First-principles data

1. AlAu3GdBe6 (R-3c): PBE+U lattice constant a 7.340 Å, c 20.69 Å